Simulation summary

## ordered CdS0.6Se0.4 (Cm), neutral Se vacancy defect (site 2 of 2), 30-atom cell, from the pure elements
GGA-PBE results
formation energy: 2.62 eV

## Pd (Fm-3m), neutral Pd vacancy, 27-atom cell, from the pure elements
EAM (force field) results
formation energy: 1.49 eV
experiment: Pd (fcc, Fm-3m): vacancy formation energy 1.85 eV

## TaSiC2 (P3m1), neutral Si interstitial, 36-atom cell, from the pure elements
GGA-PBEsol results
formation energy: 0.23 eV

## KLi2PS4 (I-42m), neutral antisite S on the P sublattice, 32-atom cell, from the pure elements
r²SCAN results
formation energy: 3.89 eV